{"compound": "orthorhombic diantimony triselenide", "system": "Al_{i} center", "method": "DD-RSH-CAM", "remark": "this charge state isn't settled", "dNN(Al–Se) at q = +3 [angstrom]": 2.36, "dNN(Al–Se) at q = +1 [angstrom]": 2.36}